Calculations on the gas-phase reaction GeH3(SiH3) → GeH2 + SiH4 with CCSD(T)//PBE0-D3(BJ) (remark: not checked against measurements) yield a reaction enthalpy at 298 K of 161.7 kJ/mol.
With transition-state theory on ωB97M-V//r2SCAN+rVV10, we obtain for the ligand transfer O* + SO2Cl2 → O-SO2Cl* + Cl*, which hands Cl to a top Mo atom (originally bonded to 6 O) on adsorbate-free α-MoO3(010) (in-plane supercell area: 1.29 nm2) (remark: not checked against measurements; a lower path may exist; the slab may be too thin) a log10 of the rate of crossing the barrier in s⁻¹ (from the gas at 1 Torr, per free site, 150 °C) of -30.1, a log10 of the rate of crossing the barrier in s⁻¹ (from the gas at 1 Torr, per free site, 250 °C) of -24.2, a log10 of the rate of crossing the barrier in s⁻¹ (from the gas at 1 Torr, per free site, 350 °C) of -20.1, a log10 of the rate constant of crossing the barrier in s⁻¹ (from the adsorbed state, 150 °C) of -22.7, a log10 of the rate constant of crossing the barrier in s⁻¹ (from the adsorbed state, 250 °C) of -16.1 and a log10 of the rate constant of crossing the barrier in s⁻¹ (from the adsorbed state, 350 °C) of -11.5.
Calculations on H2Se adsorbed on silicon (100)-(2×1) terminated with one Cl per dimer atom (coverage 0.85 × 10¹⁴ cm⁻², molecular state) with r2SCAN+rVV10 (remark: not checked against measurements) yield an adsorption energy (negative if bound) of -0.17 eV.
With RPBE-D3//r2SCAN+rVV10, we obtain for SiCl4 on the fully Ge–H terminated Ge(111) surface (coverage 0.80 × 10¹⁴ cm⁻², molecular state) (remark: not checked against measurements) an adsorption energy (negative if bound) of -0.29 eV.
With r2SCAN+rVV10, we obtain for atomic hydrogen adsorbed on the clean (111) facet of Rh (adsorbate surface density 1.01 × 10¹⁸ m⁻²) a net Bader charge on the adsorbate of -0.19 e, a work function change on adsorption of 0.02 eV and a magnitude of the adsorbate's Hirshfeld spin moment of 0.00 μB.
Calculations on a Lu substitutional on Hf (Lu_Hf) in ferroelectric orthorhombic HfO2 (M_tot = 2 μ_B at q = +1, M_tot = 1 μ_B at q = 0) with HISS (remark: the same atoms are lower as another defect) yield a mass-weighted displacement ΔQ between the charge states (+1/0) of 3.53 amu^½ Å and a largest displacement of an atom between the charge states (+1/0) of 0.16 Å.
With RPBE//rev-vdW-DF2, we obtain for the reaction CH3* → CH2* + H* on Al/Ni-terminated NiAl(110) precovered with 5.3 CH3 per nm² (periodic surface cell of 0.94 square nanometres) an activation barrier from the adsorbed reactant of 1.03 eV, a reverse activation barrier from the separately adsorbed products of 0.69 eV and an energy of the transition state less that on the clean surface, both relative to the gas of 0.08 eV.
With CCSD(T)//ωB97X-D3(BJ), we obtain for the gas-phase dissociative ionization e⁻ + Ni(allyl) → Ni⁺ + allyl + 2 e⁻ (remark: not checked against measurements; a large triples correction) a thermochemical threshold energy at 0 K of 9.90 eV.
With LDA on r2SCAN+rVV10 geometries, we obtain for an unsupported (110) slab of rutile SnO2 (space group P42/mnm) containing 8 cation layers (zero adsorbate coverage) (remark: not checked against measurements) a surface energy (mean of both faces) of 1.37 J/m², an energy relative to the bulk rutile (P42/mnm) phase of 229.2 meV per cation and a magnitude of the difference between its faces' vacuum levels of 0.00 eV.
With GGA-PBEsol, we obtain for ZrO2:Ti (Pca2₁, Ti on 9.38% of cation sites) (zero external stress, one special quasi-random Zr29Ti3O64 cell, domain-wall-free switching with interchange of the spacer and polar layers) (remark: the same calculation in r2SCAN+rVV10 missed its lab check; another path to the same state is lower; real films switch at far lower fields) an intrinsic coercive field from the path's steepest slope (forward) of 11.8 MV/cm and an intrinsic coercive field from the path's steepest slope (backward) of 11.8 MV/cm.
With r²SCAN, we obtain for an O atom (bonded to 1 In and 2 Ga; 2.86 Å from the defect) at an O vacancy holding one H (charge -1; as H on metal; the missing O was bonded to 3 In and 1 Ga; nearest metals Zn at 1.4 Å, In at 1.8 Å, In at 2.3 Å, Ga at 3.0 Å and Ga at 3.5 Å) in amorphous InGaZnO4 of low density (5.53 g/cm³) (remark: not checked against measurements; a learned potential made the glass; metals trap two of the electrons, and in HSE06 such forms are almost never as stable as charge +1; includes a lasting rearrangement of the glass; without the cell's charged background, about 0.2 eV higher per unit of positive charge; with the core hole its sign may differ) an initial-state O 1s binding-energy shift (relative to its element's mean in the defect-free film) of 0.87 eV and an initial-state O 1s binding-energy shift (relative to the same atom without the defect) of 0.28 eV.
With DLPNO-CCSD(T)/CBS//B3LYP-D4 plus ωB97M-V/SMD solvation, we obtain for the aqueous cleavage of the Si-O bond of Si(CH3)3-OSi(OH)3 (a cluster model of a silylated oxide or low-k film) by acid hydrolysis with H3O⁺ (explicit solvation by 3 extra waters, 1 molar etchant, direct channel, not via an adduct) (remark: this method missed its lab check; the change with temperature is unreliable; probably too high, as the hydronium must stay beside the bond) a log10 of the Eyring rate per bond in s⁻¹ (80 °C, 1 mol/L of etchant) of -3.6 and a log10 of the Eyring rate per bond in s⁻¹ (160 °C, 1 mol/L of etchant) of -2.2.